Calculated properties

According to PBEsol, a Se atom occupying an O lattice site (Se_O) (4-fold site) in post-perovskite CaIrO₃ (1 out of 18) has a density of electronic states g(E) within roughly 0.4 eV on either side of the Fermi level of 0.529 states/eV per atom.